Simulation summary

Crystal & Symmetry & Functional & Remark & Enthalpy of formation [eV per atom] \\
\hline
SnCdHg$_3$S$_5$ & R3m, no. 160 & LDA & - & -0.31 \\
GeSnO$_4$ & Cc, no. 9 & SevenNet-l3i5 (machine-learned potential) & - & -1.46 \\
Ag$_4$Al & C2/m, no. 12 & SCAN & doubtful: it includes the strain energy of another functional's geometry & -0.08 \\
PtAl$_6$Ge$_2$ & P-62m, no. 189 & r²SCAN & - & -0.24 \\
MoNbCN & P2$_1$/m, no. 11 & LDA & doubtful: it includes the strain energy of another functional's geometry & -0.65 \\
CaZnGe & P4/nmm, no. 129 & PET-OMAD-S (machine-learned potential) & - & -0.54 \\
Ba3OSe2 & P-3m1 & OFR2 & - & -2.26 \\
Hf$_2$GeSiO$_8$ & Cmm2, no. 35 & r²SCAN & - & -3.02 \\
NiAl$_4$Ge & P4/mmm, no. 123 & HSE & - & -0.27 \\
YTiB4 & P6/mmm & PET-OMat-S (machine-learned potential) & - & -0.79 \\
MoVC & Cmmm, no. 65 & GGA-PBEsol & - & -0.30 \\
MgSnN$_2$ & R3m, no. 160 & GGA-PBEsol & - & -0.31 \\
ZnAsI & Cmcm, no. 63 & r²SCAN+D3(BJ) & - & -0.53 \\
Y$_2$C & P-3m1, no. 164 & r²SCAN+SOC & - & -0.44 \\
BaSrGaGe & Amm2 & r²SCAN & - & -0.62 \\
In$_2$Al$_2$PSb$_3$ & P-4m2, no. 115 & GGA-PBEsol & - & -0.11 \\
Mo$_3$Cu & Pm-3n, no. 223 & r²SCAN & - & 0.15 \\
BaMg$_2$Zn & R3m, no. 160 & GGA-PBEsol & - & -0.05 \\
Hf$_4$Zr$_2$TiCrN$_4$ & Imm2, no. 44 & r²SCAN & - & -1.20 \\
LaPdIn2Si & Imm2 & WC & doubtful: it includes the strain energy of another functional's geometry & -0.56 \\
ZnGa$_2$Se$_2$Te$_2$ & P1, no. 1 & GGA-PBEsol & - & -0.46 \\
Ta$_2$Tl & I4/mmm, no. 139 & HSE & - & 0.29 \\
Cs2RbInF4 & P2/m & PET-MAD-S 1.6+D3(BJ) (machine-learned potential) & - & -2.59 \\
NaLi2F3 & I4/mmm & PET-MAD-S 1.6 (machine-learned potential) & - & -3.01 \\
Hg$_7$S$_2$Se$_2$Te$_3$ & C2/m, no. 12 & r²SCAN & - & -0.07 \\
Zn$_2$C$_3$ & C2/m, no. 12 & HSE & - & 0.60 \\
NbCu$_2$Al & P6$_3$/mmc, no. 194 & SevenNet-0 (machine-learned potential) & - & -0.12 \\
Cs$_3$RbNa$_4$Se$_2$Te$_2$ & I4mm, no. 107 & LDA & doubtful: it includes the strain energy of another functional's geometry & -1.08 \\
Ag3Ge & Pm-3m & r²SCAN+D3(BJ)+SOC & - & 0.14 \\
Mg$_4$HfGe$_3$O$_{12}$ & P-1, no. 2 & GGA-PBEsol & - & -2.38 \\
Al$_3$B$_2$As$_5$ & I-4m2, no. 119 & GGA-PBEsol & - & -0.10 \\
ZrTiN$_2$ & P4/mmm, no. 123 & RPA@r²SCAN & - & -1.75 \\